First-principles data

HSE06 hybrid DFT predicts that a Cl atom occupying an O lattice site next to interstitial F in m-zirconia (charge +1, spin 1/2, on the O site with 3 Zr at a mean 2.09 Å, about C1 symmetry, nucleus: Cl with 1 O at 2.21 Å, 4 Zr at 2.47 to 2.92 Å and 1 F at 2.49 Å, part of the defect, 2.21 Å from the atom with the most spin) (remark: this charge is never the stable one; the isotropic part lacks core polarization; in a test radical the isotropic part was over 25% off the all-electron value) has a smallest-magnitude principal component of A(³⁵Cl) of 40.6 MHz, a principal component of A(³⁵Cl) with the second-largest magnitude of 41.1 MHz and a chlorine-35 hyperfine interaction principal value of greatest magnitude of 187 MHz. HSE06 hybrid DFT gives Cl on O's site next to Cl on O's site in alpha-Al2O3 [R-3c] (charge +1, spin 1/2, about C1 symmetry, nucleus: Cl with 3 Al at 2.13 to 2.28 Å, part of the defect, 2.86 Å from the atom with the most spin) (remark: this charge is never the stable one; the isotropic part lacks core polarization; in a test radical the isotropic part was over 25% off the all-electron value) a smallest-magnitude principal component of A(³⁵Cl) of 2.12 MHz, a principal component of A(³⁵Cl) with the second-largest magnitude of 2.21 MHz and a chlorine-35 hyperfine interaction principal value of greatest magnitude of 2.64 MHz.